r2SCAN meta-GGA gives LiCd3 (space group P6_3/mmc, hexagonal) a magnetic moment per atom of 0.00 μB/atom.
r²SCAN+rVV10, without spin-orbit coupling, over all directions predicts that Zn4Te3S (space group Pmm2, orthorhombic) has an electron effective mass m* of 0.16 m₀.
r2SCAN meta-GGA predicts that CaPd2Si2 (space group I4/mmm, tetragonal) has a theoretical bandgap of 0.00 eV.
HSE06 hybrid DFT predicts that bixbyite Ga2O3 has a theoretical bandgap of 4.33 eV. In experiments on Ga2O3 (β, C2/m), the band gap is 4.8 eV (298 K).
r2SCAN meta-GGA gives AlTaN2 (space group P6_3/mmc, hexagonal) a bulk modulus of 321 GPa.
r2SCAN meta-GGA predicts that half-Heusler TiRhSb (space group F-43m, cubic) has a shear modulus G of 62 GPa and an elastic modulus (E) of 164 GPa.
r2SCAN meta-GGA predicts that CdZn4Se5 (space group I-4m2) has a r2SCAN high-frequency relative permittivity of 6.45.
derived from the study of a defect (r²SCAN, against HSE06's band edges), and from the study of self-trapping (r²SCAN, with the carrier's self-interaction removed) predicts that Dy2O3 (space group P-3m1) has an energy change on substituting a proton for a hole of -0.97 eV.